{"formula": "clean (0001) facet of Ru", "case": "reaction IiPr → C9H15N2* + H* (by C-H scission; IiPr = 1,3-diisopropylimidazol-2-ylidene), cell footprint 1.01 nm², gas pressure set to 10 Pa", "xc": "transition-state theory on optB88-vdW//r2SCAN+rVV10", "remark": "r2SCAN+rVV10 missed its lab check on sticking probabilities; crowded by its periodic images", "E_a(from adsorbed state, 250 °C) in the Arrhenius rate law [eV]": 0.60, "log10 of the forward rate constant from the adsorbed state (s⁻¹) at 250 °C": 7.4, "log k_b (base 10, backward reaction, s⁻¹) at 250 °C": 6.9, "decadic logarithm of the reaction probability per incident molecule at 250 °C": 0.0}
{"formula": "non-crystalline InGaZnO4 formed by cooling at 3 kelvin per picosecond", "case": "O atom (bonded to 2 Ga and 1 Zn; 2.88 Å from the defect) at an O vacancy (charge +2; the missing O was bonded to 1 In, 1 Ga and 1 Zn; nearest metals Zn at 2.2 Å, Ga at 2.5 Å, In at 2.7 Å, Ga at 3.2 Å and In at 3.4 Å)", "xc": "HSE06 on r2SCAN geometries", "remark": "such values missed their lab check; a learned potential made the glass", "C_Q (e²qQ/h) of ¹⁷O [MHz]": 4.89}
{"formula": "Si(111) whose top-layer Si atoms each carry one H", "case": "etch step (*Si)3SiH + CF2(g) → (*Si)2SiH-CF2-*Si (CF2 inserting into the Si-Si back bond), in-plane supercell area: 1.15 nm2", "xc": "r2SCAN+rVV10", "remark": "this method missed its lab check on barriers", "activation energy from the adsorbed state [eV]": 0.44, "TS energy relative to separated reactants [eV]": 0.32, "reverse activation barrier, E_a,rev [eV]": 1.56, "max_(i<j) (E_j − E_i) along the reaction path [eV]": 0.44}
{"formula": "amorphous SiO2 with 4.1 OH per 100 Å² of surface", "case": "reaction O-H* + Mo(NMe2)4 → O-Mo(NMe2)3* + HNMe2 (Mo(NMe2)4 = tetrakis(dimethylamido)molybdenum) at a full inhibitor layer of acetic acid (bound by AcOH + OH* → C2H3O2* + H2O; 3.4 per nm²), 1.45 nm² periodic slab model", "xc": "optB88-vdW//r2SCAN+rVV10", "remark": "not checked against measurements; one patch of a glass that a learned potential made; the slab has a lower form", "reaction energy from the separated reactants to the adsorbed products [eV]": -0.80, "ΔE, separated reactants → separated products [eV]": -0.29}
{"formula": "hydroxylated monoclinic HfO2 (-111) facet with 2.3 terminal OH and 2.3 μ-OH groups per nm²", "case": "Hf atom (in C8H20HfN2; bonded to 2 N, and to 4 O of the surface) of the adsorbed product of the step O-H* + O-Hf(NEt2)3* → (O)2Hf(NEt2)2* + HNEt2 (earlier: Hf(NEt2)4 binds at O-H and loses NEt2 as HNEt2), at a coverage of 0.76/nm²", "xc": "r2SCAN ΔSCF on r2SCAN+rVV10 geometries", "remark": "not checked against measurements; the product may have lower forms; less sure for a transition metal in a compound", "core-level Hf 4f7/2 binding-energy shift (relative to Hf bonded to 4 N in gaseous Hf(NEt2)4) [eV]": 0.29, "initial-state part of the Hf 4f7/2 shift (relative to Hf bonded to 4 N in gaseous Hf(NEt2)4) [eV]": 1.00, "final-state (screening) part of the Hf 4f7/2 shift (relative to Hf bonded to 4 N in gaseous Hf(NEt2)4) [eV]": -0.71}
{"formula": "In-Ga-Zn oxide (amorphous, 5:1:6 metal atomic ratio)", "case": "H atom (nearest O at 0.972 and 2.65 Å; its O has Zn at 2.05 Å (which has 4 O), In at 2.30 Å (5 O), In at 2.33 Å (5 O)) at an O vacancy holding two H (charge +1; as one H on metal and a hydroxyl; the missing O was bonded to 2 In and 1 Ga; nearest metals Ga at 1.9 Å, In at 2.4 Å, In at 2.5 Å, Zn at 3.2 Å and Zn at 3.7 Å)", "xc": "r²SCAN", "remark": "a learned potential made the glass; this form is never the stable one in HSE06", "integrated s spin density within the atom's PAW sphere [electrons]": -0.003}
{"formula": "second transition state in the aqueous cleavage of the Si-C bond of Si(OH)3-CH3 (a cluster model of a low-k organosilicate) by H3PO4", "case": "3 further explicit waters, etchant at 1 mol/L, dissociative path; at this point: Si-O forms and 4 H transfers", "xc": "ωB97M-V/SMD//B3LYP-D4", "IAO-derived charge of the silicon center [e]": 1.95, "IAO-derived partial atomic charge on the C being displaced [e]": -0.67, "forming-bond Si–O Wiberg index": 0.04}
{"formula": "F at the bcc Mo Σ19 (116)[1-10] symmetric tilt boundary", "case": "one solute per 0.61 nm² of boundary area", "xc": "RPBE", "remark": "only its sign in r2SCAN was checked against measurements", "free-surface minus interface segregation energy per solute atom (Rice-Wang, negative = embrittling), with the most stable site on either fracture surface [eV]": -2.69}
{"formula": "bare AlN(10-10)", "case": "surface Al atom (bonded to 3 N, and to Cl of the adsorbate; level with the adsorbate-free surface's top heavy atom; Al-N 1.79 to 1.90 Å, Al-adsorbate Cl 2.32 Å; one of 2 alike) beside intact adsorbed TiCl4, coverage 1.08 per nm²", "xc": "r2SCAN ΔSCF on r2SCAN+rVV10 geometries", "remark": "its lab check passed, but had no case like this; partly dissociated, with a bond stretched by over 18%; its calibration, in a metal, may not carry over", "E_B(Al 2p3/2) (adsorbate-free surface E_vac = 0, calibrated to one experimental line) [eV]": 78.00}
{"formula": "dissociative (e,2e) reaction of gas-phase SeO(OH)2 leading to neutral Se(OH)2 and the O⁺ ion", "xc": "ωB97M-V//ωB97X-D3(BJ)", "remark": "not checked against measurements", "thermochemical reaction threshold ΔE(0 K) [eV]": 17.82}
{"formula": "In-Ga-Zn oxide (amorphous, 4:1:1 metal atomic ratio)", "case": "In atom (bonded to 5 O; 3.59 Å from the defect) at an O vacancy holding two H (charge +2; as one H on metal and a hydroxyl; the missing O was bonded to 4 In; nearest metals In at 2.1 Å, In at 2.2 Å, In at 2.3 Å, In at 2.7 Å and In at 3.6 Å)", "xc": "r²SCAN", "remark": "such values missed their lab check, which had only other elements; a learned potential made the glass; includes a lasting rearrangement of the glass", "C_Q(¹¹⁵In) [MHz]": 205, "η (EFG)": 0.22}
{"formula": "bare NiSi(010) surface, indexed in Pnma with b as the shortest axis", "case": "full inhibitor layer of aniline (bound by aniline → C6H6N* + H*), surface cell area 1.13 nm², 2.7 molecules nm⁻²", "xc": "r2SCAN+rVV10", "remark": "the slab has a lower form", "electronic work function (eWF) [eV]": 3.06}
{"formula": "bulk SiGe (F-43m) in which 3.12% of the silicon sites are occupied by gallium (impurity density 7.3×10²⁰ cm⁻³)", "case": "chemically ordered alloy, periodic neutral impurities, r2SCAN lattice of the undoped host, spin-orbit coupling neglected", "xc": "LAK on r2SCAN geometries", "remark": "not checked against measurements", "VBM position above E_F in the charged, jellium-compensated undoped cell with the same hole count [eV]": 0.289}
{"formula": "In-Ga-Zn oxide (amorphous, 1:3:2 metal atomic ratio)", "case": "Ga atom (bonded to 5 O; to 4 O without the defect; 3.20 Å from the defect) at an O vacancy (charge +2; the missing O was bonded to 1 In and 2 Ga; nearest metals Ga at 2.3 Å, In at 2.3 Å, Ga at 2.8 Å, Ga at 3.2 Å and Ga at 3.2 Å)", "xc": "r²SCAN", "remark": "such values missed their lab check; a learned potential made the glass", "nuclear quadrupole coupling constant C_Q of ⁷¹Ga [MHz]": -8.8, "η (EFG)": 0.44}
{"formula": "interstitial H near the Si3N4/GaN interfaces on both polar faces", "case": "5.4 Å into the GaN from interface 2, the N face, (000-1), of GaN against Si3N4, bonded to 1 Ga + 1 N at charge +1, bonded to 3 Ga at charge -1", "xc": "r²SCAN", "remark": "one site in one model; the same calculation in HSE06 missed its lab check", "thermodynamic charge transition level ε(+1/-1) referenced to the GaN valence band maximum [eV]": 2.13}